Computed values

amorphous InGaZnO4 of low density (4.75 g/cm³), O atom (neighbours Ga at 1.85 Å (which has 4 O), Ga at 1.91 Å (4 O), In at 2.32 Å (6 O); 3.11 Å from the defect) at an O vacancy with one H 4.1 Å away (charge 0; as H on metal; the missing O was bonded to 1 In and 2 Ga; the metals nearest to the vacant site are In at 1.7 Å, Ga at 2.3 Å, Zn at 2.3 Å, Zn at 3.8 Å and Ga at 3.8 Å)
functional: HSE06 on r²SCAN geometries
remark: a learned potential made the glass; this form is never the stable one in HSE06
net s spin on the atom (in its PAW sphere): 0.008 electrons
net p spin on the atom (in its PAW sphere): 0.048 electrons